Calculated properties

| Crystal | Space group | Case | observed | Theory | Work function [eV] |
|---|---|---|---|---|---|
| (10-10)-oriented hcp Y surface | P6_3/mmc, No. 194 | 15.6 Å thick film | Y (P63/mmc): work function = 3.2 eV (polycrystal) | PBE | 3.29 |
| (110)-oriented cubic Na3Bi surface | - | 16.1 Å thick film | - | LDA | 2.99 |